Simulation summary

| Compound | Space group | Case | Theory | Remark | ¹⁴N principal hyperfine coupling constant (smallest in magnitude) [MHz] | Nitrogen-14 hyperfine interaction tensor eigenvalue with the middle absolute value [MHz] | A(¹⁴N) principal value (largest in magnitude) [MHz] | Core contribution to A_iso(¹⁴N) [MHz] |
|---|---|---|---|---|---|---|---|---|
| aluminum nitride | - | defect pair of substitutional Ga on the Al site and substitutional Zn on the Al site (GaAl–ZnAl), charge +1, spin 1, about Cs symmetry, nucleus: N with 3 Al at 1.87 to 1.91 Å and 1 Zn at 1.93 Å, 3.27 Å from the atom with the most spin, mean of 2 alike | HSE | - | -0.65 | -2.42 | 9.75 | -4.58 |
| h-boron nitride | - | defect pair of substitutional Al on the B site and a B-on-N antisite (AlB–BN), at the measured lattice, charge +3, spin 1/2, about Cs symmetry, nucleus: N with 4 B at 1.54 to 1.57 Å, 1.57 Å from the atom with the most spin | HSE | - | 2.76 | 3.06 | 7.91 | -0.66 |
| beta-Si3N4 | P63/m | Hg on Si's site, charge -3, spin 1/2, about Cs symmetry, nucleus: N with 2 Si at 1.64 Å and 1 Hg at 2.42 Å, 2.42 Å from the atom with the most spin, mean of 2 alike | HSE | this charge is never the stable one | 2.67 | 2.75 | 8.38 | -1.71 |
| gallium nitride | - | interstitial W (W_i), charge +2, spin 1, about Cs symmetry, nucleus: N with 4 Ga at 1.99 to 2.00 Å and 1 W at 2.54 Å, 2.54 Å from the atom with the most spin | HSE | - | 12.4 | 13.4 | 15.8 | -1.02 |